Simulation summary

According to DFT-r2SCAN, trigonal Cu2Al3 intermetallic (P-3m1) (uniaxial strain ε = -1% along [11-20]) (remark: without LO-TO splitting) has a maximum zone-center phonon frequency (no LO-TO splitting) of 360 cm⁻¹.
According to vdW-DF3-opt2, rhombohedral SnCd3SeTe3 (R3m) has a calculated E_gap of 0.00 eV.